According to transition-state theory on ωB97M-V//r²SCAN+rVV10, the reaction O-H* + HfCpCl3 → O-Hf(C5H5)Cl2* + HCl (HfCpCl3 = trichloro(cyclopentadienyl)hafnium) at a full inhibitor layer of acetylacetone (enol) (bound by Hacac + OH* → C5H7O2* + H2O; 3.3 per nm²), less one molecule per cell, on a-HfO$_2$ with a surface OH coverage of 6.7 per nm² (surface cell area 1.19 nm², p = 10 Pa) (remark: not checked against measurements; from a constrained structure, not a true saddle; one patch of a glass that a learned potential made; the inhibitors move aside, over an unknown barrier; the true top may be higher; with estimated vibrations) has a base-10 logarithm of the per-site net rate in s⁻¹ at 150 °C, assuming no competing reactions of -4.7, a base-10 logarithm of the per-site net rate in s⁻¹ at 250 °C, assuming no competing reactions of -4.4 and a base-10 logarithm of the per-site net rate in s⁻¹ at 350 °C, assuming no competing reactions of -4.1.
At the transition-state theory on r²SCAN+rVV10 level, the reaction Mo(C6H6)2 → C12H11Mo* + H* (by C-H scission) at a full inhibitor layer of butanethiol (bound by BuSH → C4H9S* + ½ H2; 6.1 per nm²) on bare W(110) surface (surface cell area 1.48 nm², p = 10 Pa) (remark: not checked against measurements; a structure isn't fully relaxed; from a constrained structure, not a true saddle; the final products' energy is unknown; the inhibitors move aside, over an unknown barrier; with estimated vibrations) shows a base-10 logarithm of the per-site net rate in s⁻¹ at 150 °C, assuming no competing reactions of -70.2, a base-10 logarithm of the per-site net rate in s⁻¹ at 250 °C, assuming no competing reactions of -56.9 and a base-10 logarithm of the per-site net rate in s⁻¹ at 350 °C, assuming no competing reactions of -47.8.
According to transition-state theory on optB88-vdW//r²SCAN+rVV10, the reaction [C5H14NSi]* + CoCp2 → C5H5* + [C5H14NSi]Co(C5H5)* (CoCp2 = bis(cyclopentadienyl)cobalt) at a full inhibitor layer of (dimethylamino)trimethylsilane (bound by SiMe3(NMe2) → SiC5H14N* + ½ H2; 1.9 per nm²) on bare Ru(0001) surface (surface cell area 1.57 nm², p = 10 Pa) (remark: not checked against measurements; from a constrained structure, not a true saddle; its electronic state is in doubt; the final products' energy is unknown; with estimated vibrations) has a base-10 logarithm of the per-site net rate in s⁻¹ at 150 °C, assuming no competing reactions of -38.9, a base-10 logarithm of the per-site net rate in s⁻¹ at 250 °C, assuming no competing reactions of -31.6 and a base-10 logarithm of the per-site net rate in s⁻¹ at 350 °C, assuming no competing reactions of -26.7.
According to transition-state theory on HSE06-D3(BJ)//r²SCAN+rVV10, the reaction Co(CO)3(NO) → Co(CO)2(NO)* + CO at a full inhibitor layer of (dimethylamino)trimethylsilane (bound by SiMe3(NMe2) + H* → SiC3H9* + C2H7N; 2.8 per nm²) on a-SiO$_2$ with a surface OH coverage of 4.1 per nm² (surface cell area 1.45 nm², p = 10 Pa) (remark: not checked against measurements; its electronic state is in doubt; one patch of a glass that a learned potential made; the slab has a lower form; with estimated vibrations) has a base-10 logarithm of the per-site net rate in s⁻¹ at 150 °C, assuming no competing reactions of -11.2, a base-10 logarithm of the per-site net rate in s⁻¹ at 250 °C, assuming no competing reactions of -8.9 and a base-10 logarithm of the per-site net rate in s⁻¹ at 350 °C, assuming no competing reactions of -7.4.
At the transition-state theory on r²SCAN+rVV10 level, the reaction Mo(PhEt)2 → Mo(PhEt)* + PhEt (Mo(PhEt)2 = bis(ethylbenzene)molybdenum) on TiN(111) ending in a complete oxygen layer at the would-be nitrogen sites, with every third O atom bonded to H (surface cell area 1.62 nm², p = 10 Pa) (remark: this method missed its lab check on sticking probabilities; from a constrained structure, not a true saddle; its electronic state is in doubt; with estimated vibrations) shows a base-10 logarithm of the per-site net rate in s⁻¹ at 150 °C, assuming no competing reactions of -21.7, a base-10 logarithm of the per-site net rate in s⁻¹ at 250 °C, assuming no competing reactions of -17.5, a base-10 logarithm of the per-site net rate in s⁻¹ at 350 °C, assuming no competing reactions of -14.8 and a base-10 logarithm of the per-site net rate in s⁻¹ at 450 °C, assuming no competing reactions of -12.9.